Calculated properties

compound; space group; system; functional; remark; result
MoCo3Si3Ge; P1; -; rMS-RPBEl; doubtful: it includes the strain energy of another functional's geometry; energy of mixing from MoCo3Si4 and MoCo3Ge4 in the R3 structure 21.22 meV/atom
Ca4RhAg3; R-3m; -; r²SCAN+D3(BJ)-ATM; -; density of states within about 0.4 eV of the Fermi level 0.482 states/eV per atom
LaMn4Al8; C2/m; substitutional Zn impurity at the Al site (Zn_Al) (10-fold site), 1 in 16; DFT (r2SCAN); not the ground state; "lattice constant a 10.41 Å; lattice constant b 8.999 Å; lattice constant c 5.227 Å; mean distance from the doped site to its 10 nearest neighbours 2.745 Å; change in volume per atom 0.235 %"
La6C2N; C2/m; (010)-oriented surface, 3.6 Å film; DFT (PBEsol); -; work function 2.45 eV